MgRuAl (I4mm, tetragonal) by DFT (r2SCAN) -> density of electronic states at εF 0.36 per eV per atom
MoSi2-type Ti2Zn (I4/mmm) by DFT (r2SCAN) -> density of electronic states at εF 0.90 per eV per atom
Mg4PtSn (C2/c, monoclinic) by DFT (r2SCAN) -> density of electronic states at εF 0.33 per eV per atom
Sr2MgIr (R3m, rhombohedral) by r2SCAN+rVV10 -> density of electronic states at εF 0.65 per eV per atom
LaScMgIn (F-43m, cubic) by DFT (r2SCAN) -> density of electronic states at εF 0.76 per eV per atom
Y2MgAl3 (P63/mmc, hexagonal) by DFT (r2SCAN) -> density of electronic states at εF 0.69 per eV per atom
ZrSnSb (Fddd) by DFT (r2SCAN) -> density of electronic states at εF 0.48 per eV per atom
LaRhBi2 (C2/c, monoclinic) by r2SCAN+rVV10 -> density of electronic states at εF 0.59 per eV per atom
Sc6GaBi2 (P-62m, hexagonal) by DFT (r2SCAN) -> density of electronic states at εF 0.66 per eV per atom
CuRuO4 (P21/c, monoclinic) by r2SCAN+U -> density of electronic states at εF 0.23 per eV per atom
Zr4Ru7As6 (Im-3m, cubic) by DFT (r2SCAN) -> density of electronic states at εF 0.48 per eV per atom
La2ScZn3Ga4 (P-4m2, tetragonal) by DFT (r2SCAN) -> density of electronic states at εF 0.32 per eV per atom